According to rSCAN, hexagonal RhCo (No. 187) has a DOS near EF (about ±0.4 eV) of 0.842 states/eV per atom, an electron spin polarization in an energy window around EF of -41.37 % and a maximum atom-resolved spin moment of 2.082 μ_B.
At the optB88-vdW level, a neutral W vacancy (site 2 of 2) in trigonal TaW2MoS8 (No. 156) (36-atom cell) shows a DOS near EF (about ±0.4 eV) of 0.222 states/eV per atom.
According to DFT-PBEsol, InGaPSb (R3m) has a DOS near EF (about ±0.4 eV) of 0.153 states/eV per atom.
According to WC, Sn substituting for Al in B2 IrAl (Pm-3m) (1 in 16) (remark: doubtful) has a DOS near EF (about ±0.4 eV) of 0.355 states/eV per atom.
According to DFT-PBEsol, tetragonal Sr2MgIn3Ag2 (No. 107) has a DOS near EF (about ±0.4 eV) of 0.429 states/eV per atom and a mixing energy relative to SrMg2Ag and SrIn2Ag in the P4/mmm structure of -9.827 meV per atom.
According to DFT-PBEsol, B replacing C in Nb2CAs MAX phase (25% B) has a DOS near EF (about ±0.4 eV) of 0.319 states/eV per atom.
At the DFT-r2SCAN level, Al substituting for C in MoCSi (I4mm) (1 in 9) shows a DOS near EF (about ±0.4 eV) of 0.503 states/eV per atom.
At the DFT-PBEsol level, tetragonal La2Zn (No. 140) shows a DOS near EF (about ±0.4 eV) of 1.165 states/eV per atom, a G_Hill of 20.94 GPa, a polycrystalline Young's modulus (Hill) of 54.08 GPa, an elastic stiffness constant C11 of 71.88 GPa, an elastic stiffness constant C12 of 32.16 GPa and an elastic stiffness constant C13 of 30.11 GPa.
At the LAK level, neutral antisite W on the Zr sublattice in tetragonal ZrW2 (No. 141) (under -2.4% of biaxial strain in the (001) plane, 24-atom cell) shows a DOS near EF (about ±0.4 eV) of 0.416 states/eV per atom.
At the DFT-r2SCAN level, a neutral C interstitial in Mo2CB (R-3m) (28-atom cell) shows a DOS near EF (about ±0.4 eV) of 0.480 states/eV per atom.
At the DFT-r2SCAN level, monoclinic Fe4B3 (No. 15) shows a DOS near EF (about ±0.4 eV) of 0.474 states/eV per atom, an electron spin polarization in an energy window around EF of -27.45 % and a maximum atom-resolved spin moment of 2.322 μ_B.
At the DFT-r2SCAN level, hexagonal La2Zn6PbSi3 (No. 187) shows a DOS near EF (about ±0.4 eV) of 0.438 states/eV per atom.